crystal & space group & case & functional & remark & result \\
\hline
Ca4AuCu & I422 & -1% biaxial strain in the (001) plane & r2SCAN & - & lowest q = 0 optical phonon frequency ν$_{opt}$ (minus sign if imaginary) -37.22 1/cm \\
SrCuH3 & Cmc21 & at 5 GPa & r2SCAN & - & lowest q = 0 optical phonon frequency ν$_{opt}$ (minus sign if imaginary) 112.2 1/cm; mean clamped-ion dielectric constant 5.888; mean long-wavelength refractive index 2.426 \\
TaWCo4 & Cmmm & - & r2SCAN & doubtful: it relaxed to a cell whose proportions differ from the given one's by over 8% & lowest q = 0 optical phonon frequency ν$_{opt}$ (minus sign if imaginary) 106.5 1/cm \\
orthorhombic BaHg$_2$ & Imma & - & PBEsol & - & lowest q = 0 optical phonon frequency ν$_{opt}$ (minus sign if imaginary) 32.90 1/cm \\
rhombohedral ordered MgS$_{0.8}$Te$_{0.2}$ & R3m & - & MACE-MPA-0+D3(BJ) (machine-learned potential) & - & lowest q = 0 optical phonon frequency ν$_{opt}$ (minus sign if imaginary) 19.46 1/cm \\
Rb2SeO2F4 & I4/m & on the lattice of Rb2TeO2F4 & r2SCAN+D3(BJ) & doubtful & lowest q = 0 optical phonon frequency ν$_{opt}$ (minus sign if imaginary) 15.95 1/cm; mean clamped-ion dielectric constant 2.097; mean long-wavelength refractive index 1.448; Δn (n$_e$ − n$_o$) 0.029 \\
rhombohedral CuInAl$_3$GaO$_8$ & R3m & - & r2SCAN & - & lowest q = 0 optical phonon frequency ν$_{opt}$ (minus sign if imaginary) 84.65 1/cm \\
orthorhombic ordered Mg$_{0.75}$Hg$_{0.25}$S & Cmmm & - & PBEsol+D3 & - & lowest q = 0 optical phonon frequency ν$_{opt}$ (minus sign if imaginary) 66.41 1/cm \\
tetragonal W$_2$Pt & I4/mcm & using the W$_2$Co cell parameters & PBEsol & - & lowest q = 0 optical phonon frequency ν$_{opt}$ (minus sign if imaginary) 94.37 1/cm \\
tetragonal ordered PbS$_{0.25}$Se$_{0.5}$Te$_{0.25}$ & P4/mmm & - & r2SCAN & - & lowest q = 0 optical phonon frequency ν$_{opt}$ (minus sign if imaginary) -70.10 1/cm \\
trigonal Hf$_3$Si$_5$C$_8$ & P3m1 & - & PET-MAD-S 1.6 (machine-learned potential) & - & lowest q = 0 optical phonon frequency ν$_{opt}$ (minus sign if imaginary) 29.78 1/cm \\
monoclinic Tl$_3$InP$_2$Sb$_2$ & C2 & - & r2SCAN & - & lowest q = 0 optical phonon frequency ν$_{opt}$ (minus sign if imaginary) 29.40 1/cm \\
rhombohedral ordered Mg$_{0.25}$Hg$_{0.5}$Zn$_{0.25}$S & R3m & - & PET-OMat-S (machine-learned potential) & - & lowest q = 0 optical phonon frequency ν$_{opt}$ (minus sign if imaginary) 24.04 1/cm; orientation-averaged phonon thermal conductivity at room temperature 2.485 W/(m K); lattice thermal conductivity perpendicular to the c axis at room temperature 3.104 W/(m K); c-axis κ$_{lat}$ at room temperature 1.247 W/(m K); average lattice thermal conductivity of the isotopically pure crystal at room temperature 2.523 W/(m K) \\
monoclinic In$_4$As$_2$NP & Cm & +2% uniaxial strain parallel to [001] & MACE-MPA-0 (machine-learned potential) & - & lowest q = 0 optical phonon frequency ν$_{opt}$ (minus sign if imaginary) 47.08 1/cm \\
monoclinic Ta$_2$Li & P2$_1$/m & - & PBEsol & - & lowest q = 0 optical phonon frequency ν$_{opt}$ (minus sign if imaginary) 43.62 1/cm \\
trigonal MgCd$_3$Zn$_2$S$_6$ & P3m1 & - & PET-MAD-S 1.6 (machine-learned potential) & - & lowest q = 0 optical phonon frequency ν$_{opt}$ (minus sign if imaginary) 28.37 1/cm; orientation-averaged phonon thermal conductivity at room temperature 6.245 W/(m K); lattice thermal conductivity perpendicular to the c axis at room temperature 7.096 W/(m K); c-axis κ$_{lat}$ at room temperature 4.543 W/(m K); average lattice thermal conductivity of the isotopically pure crystal at room temperature 6.468 W/(m K) \\
VSnS2Se2 & P-3m1 & +1% biaxial strain in the (0001) plane & rVV10 & - & lowest q = 0 optical phonon frequency ν$_{opt}$ (minus sign if imaginary) 28.89 1/cm \\
hcp Co & P63/mmc & +2% uniaxial strain along [1-100] & r2SCAN & doubtful: the result may have an error that comes from the set-up or the analysis & lowest q = 0 optical phonon frequency ν$_{opt}$ (minus sign if imaginary) -266.9 1/cm \\
cubic CaMgZnAl & F$\bar{4}$3m & at 3 gigapascals & LDA & - & lowest q = 0 optical phonon frequency ν$_{opt}$ (minus sign if imaginary) 129.9 1/cm \\
tetragonal Co$_2$IrAl$_3$ & P4/mmm & - & PBEsol & - & lowest q = 0 optical phonon frequency ν$_{opt}$ (minus sign if imaginary) 126.6 1/cm \\
δ-NbNi$_3$ & - & -2% uniaxial strain parallel to [010] & r2SCAN & - & lowest q = 0 optical phonon frequency ν$_{opt}$ (minus sign if imaginary) 139.4 1/cm \\
tetragonal Sr$_2$Cu$_2$CoO$_2$S$_2$ & I4/mmm & - & MACE-MPA-0 (machine-learned potential) & doubtful: it relaxed to a cell whose proportions differ from the given one's by over 8% & lowest q = 0 optical phonon frequency ν$_{opt}$ (minus sign if imaginary) 57.92 1/cm \\
hexagonal ZrAgAl & P$\bar{6}$m2 & - & SOGGA & - & lowest q = 0 optical phonon frequency ν$_{opt}$ (minus sign if imaginary) 109.5 1/cm \\
Ag2In2SeS3 & C2 & +1.5% biaxial strain in the (001) plane, other dimensions held & PBEsol & - & lowest q = 0 optical phonon frequency ν$_{opt}$ (minus sign if imaginary) 33.84 1/cm \\